Computed values

Formula & System & Method & Remark & log10 equilibrium constant (25 °C) \\
\hline
ligand exchange [TaO(OH)3(H2O)2] + C7H5NO4 → [Ta(C7H3NO4)(OH)3(H2O)] + 2 H2O in water & ligand, in any protonation state: dipicolinate & PBE0-D3(BJ)/SMD//B3LYP-D4 with 12 explicit outer waters & not checked against measurements, and ωB97M-V/SMD's mean absolute error on binding constants is 1.8 log units & 13.3 \\
the aqueous equilibrium [MoO3(OH)]⁻ + C6H6O2 ⇌ [MoO2(C6H4O2)(OH)(H2O)]⁻ & ligand, in any protonation state: catecholate & PBE0-D3(BJ)/SMD//B3LYP-D4 with no outer waters & not checked against measurements, and ωB97M-V/SMD's mean absolute error on binding constants is 8.1 log units & -1.0 \\